First-principles data

crystal; symmetry; system; functional; remark; result
Se (elemental selenium); -; (001)-oriented film, thickness ≈ 11 Å; HSE06+D3(BJ); -; vacuum work function 4.9 eV
Pd5Fe; -; (010)-oriented film, approx. thickness 11 Å, Pt instead of the outermost Pd; HSE06 hybrid DFT; -; vacuum work function 5.4 eV
hexagonal GdCsS2; P6_3/mmc; -; BEEF-vdW; -; "computed largest energy gap near the Fermi level 1.852 eV; computed HOMO-LUMO gap 1.852 eV"
MgAg2Zn; Fm-3m; (110) surface, 11.3 Å film; r²SCAN+SOC; doubtful: it includes the strain energy of another functional's geometry; γ_surf 1.0 J/m^2